formula, space group, case, theory, remark, result
bixbyite Sc2O3, -, "Zr atom occupying a Sc lattice site, Sc site in a shell of 6 O, mean radius 2.12 Å, charge states 0 and -1 with net moments of 1 μB and 0 μB respectively", DD-r2SCAN, one charge is never the lowest (negative U), mass-weighted displacement ΔQ between the charge states (0/-1) 1.99 amu^½ Å; largest displacement of an atom between the charge states (0/-1) 0.13 Å
bare Rh(111), -, "N atom (bonded to 3 C and Al) of intact adsorbed AlH3(NMe3), coverage 1.01 per nm²", PBEsol ΔSCF on r2SCAN+rVV10 geometries, "its lab check passed, but had no case like this; partly dissociated, with a bond stretched by over 18%; the hole is probably overscreened in this small cell", "core-level N 1s binding energy (from the Fermi level, calibrated to one measured line) 402.21 eV"
α-cristobalite SiO2(101) with 4.9 single silanols per nm², -, "band of the Hf-Cl stretch of Cl bonded to Hf (one mode per cell) at the reacting site after the step O-HfCl3* + H2 → O-HfHCl2* + HCl (earlier: HfCl4 binds at O-H and loses Cl as HCl), 1.6 nm² cell", r2SCAN+rVV10, such values missed their lab check in r2SCAN+rVV10; the product may have lower forms, harmonic wavenumber 381 cm-1; harmonic wavenumber with D in place of H 378 cm-1
the reaction Al(CH3)2Cl* → Al(CH3)2* + Cl* on Al-terminated RuAl(100) precovered with 2.5 (EtCp) per nm², -, 1.61 nm² cell, rev-vdW-DF2, "this method missed its lab check on clean surfaces' barriers; the saddle has no imaginary mode on a rigid slab; the layer rearranges into a higher form than its reference, and a lower one may exist; the search may have missed a lower arrangement of the layer; the clean surface's cell may differ in width; it binds differently on the clean surface", "energy of the transition state less that on the clean surface, both relative to the gas 0.78 eV"
Ag-doped Σ7 (0001) twist grain boundary in hcp Ru, -, one solute per 1.33 nm² of boundary area, DFT-PBEsol, only its sign in r2SCAN was checked against measurements, Rice-Wang change in the work of separation per solute atom (negative if embrittling) (solute left where the cleavage finds it) -0.99 eV
amorphous InGaZnO4 generated with a cooling rate of 3 K/ps, -, "O atom (bonded to 1 In, 1 Ga and 2 Zn; 3.06 Å from the defect) at interstitial H (charge +1; as a hydroxyl; nearest metals Ga at 2.5 Å, In at 2.7 Å, Ga at 2.9 Å, In at 3.1 Å and Zn at 3.1 Å)", HSE06 on r2SCAN geometries, such values missed their lab check; a learned potential made the glass, quadrupole coupling C_Q of ¹⁷O -2.42 MHz
HfZrO4, No. 7, "oxygen–zirconium divacancy, O site, 1 Hf + 2 Zr neighbours at a mean 2.11 Å, net moment 1 μB at charge -1 and 0 μB at charge -2", DD-r2SCAN, one charge is never the lowest (negative U), mass-weighted displacement ΔQ between the charge states (-1/-2) 3.45 amu^½ Å; largest displacement of an atom between the charge states (-1/-2) 0.27 Å
Al vacancy near the interface of pseudomorphic Al0.5Ga0.5N on GaN(0001), -, "3.5 Å into the Al0.5Ga0.5N from interface 2, the N face, (000-1), of GaN against Al0.5Ga0.5N, at a site bonded to 4 N, Fermi level at the VBM of GaN, against fcc Al", DFT-r2SCAN, one site in one model; a broken-symmetry spin state; not checked against measurements, formation energy (charge +1) 9.47 eV
amorphous oxide with a metal composition of In:Ga:Zn = 3:1:1, -, "O atom (bonded to 2 In and 1 Zn; to 2 In and 2 Zn without the defect; 2.99 Å from the defect) at an O vacancy with one H 3.9 Å away (charge -1; as H on metal; the missing O was bonded to 2 In and 1 Zn; the metals nearest to the vacant site are Ga at 1.1 Å, Zn at 1.8 Å, Zn at 2.0 Å, In at 3.3 Å and Zn at 3.4 Å)", DFT-r2SCAN, "not checked against measurements; a learned potential made the glass; it may ionize in a larger cell; metals trap two of the electrons, and in HSE06 such forms are almost never as stable as charge +1; without the cell's charged background, about 0.2 eV higher per unit of positive charge; with the core hole its sign may differ", initial-state O 1s binding-energy shift (relative to its element's mean in the defect-free film) -0.01 eV; initial-state O 1s binding-energy shift (relative to the same atom without the defect) 0.10 eV
reaction Al(dmap)(CH3)2* → Al(dmap)(CH3)* + CH3* on Al-terminated Ni2Al3(10-11), -, dmap: 1-dimethylamino-2-propoxide, rev-vdW-DF2, this method missed its lab check; the saddle has no imaginary mode on a rigid slab, activation barrier from the adsorbed reactant 0.31 eV; energy of the transition state relative to the gas-phase reactant -1.27 eV
IrSi, Pnma, "added Pd atom, having taken the site of one Ir, which it pushed off", DFT-r2SCAN, -, Bader charge of Pd -0.30 e; magnetic moment of Pd 0 μB; relaxation volume 20.3 Å³; shortest Pd-Si distance 2.44 Å; shortest Pd-Ir distance 2.78 Å
splitting of surface-bound TaI5 into adsorbed TaI4 and one iodine adatom on the silicon-terminated (10-12) face of TaSi2 precovered with 7.9 chlorine atoms per square nanometer, -, 1.53 nm² of surface per periodic cell, r2SCAN+rVV10//rev-vdW-DF2, "the same calculation in rev-vdW-DF2 missed its lab check on clean surfaces' barriers; the surface itself rearranges; counts from the reactant's rearranged layer; the top may be too high, as its layer is in a higher form than the reactant's; may include a further rebuilding of the surface; any barrier to entering the layer is left out; only an estimate, as no saddle converged", energy of the transition state relative to the gas-phase reactant 0.30 eV
otherwise H-terminated Si(110), -, "band of the rock of CH3 bonded to Ga (mixed with the rock of CH3 bonded to Si; the highest in wavenumber of 3 such; one mode per cell) at the reacting site after the step Ga(CH3)3(g) → Ga(CH3)2* + CH3* (at two bonded surface atoms (bare Si and bare Si)), cell covering 1.3 square nanometres", DFT-PBEsol, the product may have lower forms, harmonic wavenumber 745 cm-1
the reaction SiH3CH3* → SiH2CH3* + H* on Si-terminated C54-TiSi2(111) precovered with 17.6 Ti per nm², -, 1.36 nm² cell, r2SCAN+rVV10//rev-vdW-DF2, the same calculation in rev-vdW-DF2 missed its lab check on clean surfaces' barriers; the program warned about an electronic state; an adsorbed state may be short-lived; it may split as it lands, activation barrier from the adsorbed reactant 0.03 eV
rhombohedral YOF, No. 166, Au atom occupying an Y lattice site, DFT-HSE06, this charge state isn't settled, "distance from the Au atom to its nearest neighbour, O (charge -2) 2.02 Å; displacement of the Au atom from the lattice site (charge -2) 0.89 Å; distance from the Au atom to its nearest neighbour, O (charge -4) 2.65 Å; displacement of the Au atom from the lattice site (charge -4) 1.09 Å"
gas-phase reaction RhClI2 + HI → RhI3 + HCl, -, -, ωB97M-V//ωB97X-D3(BJ), this method missed its lab check on activation energies; a ground state's spin is unsure, "activation enthalpy at 298 K (from separated reactants, singlet path) -32.0 kJ/mol"
4H-SiC, No. 186, "Pt atom occupying a Si lattice site, 4H polytype, charge 0, spin 1, on the hexagonal site of Si, about Cs symmetry, nucleus: C with 4 Si at 1.88 to 1.89 Å, 4.76 Å from the atom with the most spin", DD-PBE0 on HSE06 geometries, the ground state is unsure, isotropic ¹³C hyperfine coupling a 7.96 MHz; axial ¹³C hyperfine coupling b (A∥ = a + 2b) 1.30 MHz; net spin on the atom (in its Voronoi cell) 0.025 electrons
interstitial phosphorus impurity at the Σ3 (111)[1-10] symmetric tilt grain boundary in body-centered cubic tungsten, -, "0.17 nm² of boundary per P atom, tensile test along the boundary normal at T = 0 K, in-plane lattice constants held fixed, 30-site bicrystal, shortest in-plane dimension 4.5 Å, boundary separation 14 Å", DFT-r2SCAN, not checked against measurements, last normal stress before it first gives way 22.6 GPa
amorphous GaZnO_x (Ga/Zn = 1/2), -, "Zn atom (bonded to 4 O; 3.95 Å from the defect) at an O vacancy holding one H (charge +1; as H on metal; the missing O was bonded to 1 Ga and 2 Zn; nearest metals Ga at 1.8 Å, Zn at 1.9 Å, Zn at 2.6 Å, Zn at 3.4 Å and Ga at 3.4 Å)", DFT-r2SCAN, "not checked against measurements; a learned potential made the glass; without the cell's charged background, about 0.2 eV higher per unit of positive charge; with the core hole its sign may differ", initial-state Zn 1s binding-energy shift (relative to its element's mean in the defect-free film) -0.16 eV; initial-state Zn 1s binding-energy shift (relative to the same atom without the defect) 0.03 eV
cubic In2O3, -, "pair made of a Hf atom occupying an In lattice site and a native O interstitial, lowest-energy configuration for each charge state", DFT-HSE06, not checked against measurements, transition level above valence band (+1/-1) 2.07 eV; pressure coefficient of the transition level's height above the valence band (+1/-1) 0 meV/GPa; pressure coefficient of the transition level's depth below the conduction band (+1/-1) 37 meV/GPa
HfO2, Pca21, "W on Hf's site, net spin 3 μB at charge -1 and 2 μB at charge -2", DFT-HSE06, "one charge is never the lowest (negative U); from an extrapolated curve; such barriers missed their lab check, and real ones can be far lower", classical capture barrier from the configuration-coordinate curves (electron capture at charge -1) 0.05 eV; Marcus capture barrier (electron capture at charge -1) 0.05 eV
monoclinic ZrO2, P21/c, "Mg on Zr's site, net spin 1 μB at charge -1 and 0 μB at charge -2", DD-r2SCAN + one-dimensional multiphonon theory with HSE06 coupling, "one charge is never the lowest (negative U); the host also self-traps holes; from an extrapolated curve; near or past the s-wave limit, so it only shows fast capture; such values missed their lab check badly, and real capture can be far faster", direct multiphonon capture cross-section at 300 K (hole capture at charge -2) 2.4e-12 cm²
hydrogen interstitial (H_i) in amorphous In-Zn oxide with In:Zn = 1:1, -, "mean over 9 sites with 1 In + 1 Zn around the site, Fermi level at the conduction band minimum, against ½H2", DFT-HSE06, "a learned potential made the glass; not checked against measurements; some of its traps are shallow in r2SCAN, and may ionise in a larger cell", "formation energy (charge -1, counting only the hydride at -1) 1.23 eV"
TaN, No. 189, P bound to the N vacancy, RPBE on rescaled r2SCAN geometries, "not checked against measurements; the small cell strains the interstitial, raising its energy", log10 of the vacancies per host atom needed to trap half of the P (100 °C) -50.1; log10 of the vacancies per host atom needed to trap half of the P (400 °C) -27.6; log10 of the vacancies per host atom needed to trap half of the P (800 °C) -17.2